{"formula": "Ga3PAs2", "sg": "P3m1", "case": "at 6 GPa", "xc": "LDA", "hole mass (harmonic mean over directions) [m_e]": 0.162}
{"formula": "Ba2TiSnO6", "sg": "P4/mmm", "case": "-0.8% biaxial strain in the (100) plane", "xc": "PBE", "remark": "doubtful", "hole mass (harmonic mean over directions) [m_e]": 1.198}
{"formula": "Sc2YN3", "sg": "Immm, no. 71", "xc": "r2SCAN", "hole mass (harmonic mean over directions) [m_e]": 0.366}
{"formula": "4H-SiC", "case": "under biaxial strain of +3% in the (0001) plane", "xc": "GFN1-xTB (tight binding)", "hole mass (harmonic mean over directions) [m_e]": 0.761, "energy relative to the unstrained cell [meV/atom]": 29.45, "mean in-plane stress, positive in tension [GPa]": 13.23, "experiment": "unstrained SiC (4H, P63mc): hole mass 1 m_e (density-of-states)"}
{"formula": "SiWO5", "sg": "I4mm, no. 107", "xc": "r2SCAN", "remark": "doubtful", "hole mass (harmonic mean over directions) [m_e]": 1.339}
{"formula": "K2Ca2AsBi", "sg": "P4mm, no. 99", "xc": "PBE", "remark": "doubtful", "hole mass (harmonic mean over directions) [m_e]": 1.821}
{"formula": "Zn6S5Se", "sg": "P3m1, no. 156", "case": "under biaxial strain of +0.75% in the (0001) plane", "xc": "PBEsol", "hole mass (harmonic mean over directions) [m_e]": 0.404, "energy relative to the unstrained cell [meV/atom]": 0.873, "mean in-plane stress, positive in tension [GPa]": 1.133}
{"formula": "KYSn2O6", "sg": "Amm2, no. 38", "xc": "r2SCAN", "hole mass (harmonic mean over directions) [m_e]": 1.627}
{"formula": "Pb2TiSiO6", "sg": "Fm-3m, no. 225", "xc": "PBEsol", "hole mass (harmonic mean over directions) [m_e]": 0.431, "shear modulus (Hill average) [GPa]": 110.4, "Young's modulus (Hill average) [GPa]": 281.0, "Poisson's ratio (Hill average)": 0.273, "longitudinal speed of sound in a polycrystal [km/s]": 6.330}
{"formula": "MnCoF4", "sg": "Cmm2", "case": "+0.8% uniaxial strain along [010]", "xc": "PBE", "remark": "doubtful", "hole mass (harmonic mean over directions) [m_e]": 6.851}
{"formula": "BaTi2SnO6", "sg": "Fm-3m, no. 225", "xc": "PBEsol", "remark": "doubtful", "hole mass (harmonic mean over directions) [m_e]": 0.817}
{"formula": "ScPb2NbO6", "sg": "Pmm2, no. 25", "case": "(010) plane strained biaxially by -3%, remaining dimensions unchanged", "xc": "PBEsol", "hole mass (harmonic mean over directions) [m_e]": 0.450, "energy relative to the unstrained cell [meV/atom]": 25.30, "mean in-plane stress, positive in tension [GPa]": -10.38}
{"formula": "ordered Zr0.25Ti0.75O2", "sg": "C222, no. 21", "case": "-1% uniaxial strain parallel to [001]", "xc": "GFN1-xTB (tight binding)", "remark": "doubtful", "hole mass (harmonic mean over directions) [m_e]": 3.684}
{"formula": "spinel CdGa2O4", "sg": "Fd-3m, no. 227", "xc": "LAK", "hole mass (harmonic mean over directions) [m_e]": 1.535}
{"formula": "HfSiO4", "sg": "P-6m2", "case": "-1.5% biaxial strain in the (0001) plane", "xc": "r2SCAN+rVV10", "hole mass (harmonic mean over directions) [m_e]": 1.931, "energy relative to the unstrained cell [meV/atom]": 4.908, "mean in-plane stress, positive in tension [GPa]": -2.127}
{"formula": "AgNO2", "sg": "Imm2, no. 44", "case": "+2.4% [100] uniaxial strain, lateral dimensions fixed", "xc": "LDA", "hole mass (harmonic mean over directions) [m_e]": 1.359, "energy relative to the unstrained cell [meV/atom]": 0.841, "uniaxial stress, positive in tension [GPa]": 0.867}